DFT results

Compound, Symmetry, Method, r2SCAN electronic dielectric constant
sulvanite-type Cu₃TaSe₄, -, r2SCAN meta-GGA, 6.58
AlSbBr₆, Cm, r2SCAN meta-GGA, 3.74
BaMgSiS₄, I222, r2SCAN meta-GGA, 4.12
Rb₂NaGaAs₂, Pccm, r2SCAN meta-GGA, 6.51
ScAl(OH)6, P21, r2SCAN meta-GGA, 2.92
Bi₂CuO₂I₃, P4/nmm, r2SCAN meta-GGA, 6.81
RaBaHf₂O₆, P4/mmm, r2SCAN meta-GGA, 4.37
Rb₂PbF₆, Fm3̄m, r2SCAN meta-GGA, 2.16
Ba₂CdO₂S, R3m, r2SCAN meta-GGA, 4.34
CaMg₂TeO₆, R3, r2SCAN meta-GGA, 3.36
SrTi2O5, Pmmn, r2SCAN meta-GGA, 3.86
LiYBe₂F₈, I4̄m2, r2SCAN meta-GGA, 2.05
BiCdS₂Br, C2/m, r2SCAN meta-GGA, 7.39
BaSrI₄, P2/m, r2SCAN meta-GGA, 3.17
cubic perovskite RbMgF3, Pm-3m, r2SCAN meta-GGA, 2.14
In₂Se₂S, Cm, r2SCAN meta-GGA, 7.67
HgBrCl, Cmc21, r2SCAN meta-GGA, 3.78
LiBaF₃, P6₃/mmc, r2SCAN meta-GGA, 2.49
Na₂In₂GeSe₆, Cc, r2SCAN meta-GGA, 5.28
Na₂Zn(PO₄)(OH), P2₁/c, r2SCAN meta-GGA, 2.48
K₂TlVS₄, I4̄2m, r2SCAN meta-GGA, 5.01